At the r2SCAN+D3(BJ) level, Mg2Y3Ag (P4/mmm) shows a density of states within about 0.4 eV of the Fermi level of 0.865 states/eV per atom.

At the HISS level, SrMg5In2 (Immm) shows a density of states within about 0.4 eV of the Fermi level of 0.318 states/eV per atom.

According to LDA, a germanium-on-manganese substitution in Al6Mn (Cmcm, no. 63) (on 1 of 6 sublattice sites) has a density of states within about 0.4 eV of the Fermi level of 0.384 states/eV per atom.

At the HSE06 level, Al6Cu2Ni3Co (Amm2, no. 38) shows a density of states within about 0.4 eV of the Fermi level of 0.274 states/eV per atom.

At the r2SCAN+SOC level, LuY7AsP3Te4 (Cm, no. 8) (closely spaced dopants) shows a density of states within about 0.4 eV of the Fermi level of 0.345 states/eV per atom.

At the LAK level, a neutral ruthenium vacancy defect (4-fold site) in Ru6CaP4 (P-6m2, no. 187) (33-atom supercell) (remark: doubtful: the average over energy may be far from the value at the Fermi level itself, and can even change the other way) shows a density of states within about 0.4 eV of the Fermi level of 0.493 states/eV per atom.

According to HSE06, a neutral antimony vacancy defect (4-fold site) in Rh4LaSr2Sb3 (P-4m2, no. 115) (30-atom supercell) has a density of states within about 0.4 eV of the Fermi level of 0.525 states/eV per atom.

At the TM level, RhSr3N3 (P63/m, no. 176) shows a density of states within about 0.4 eV of the Fermi level of 0.625 states/eV per atom.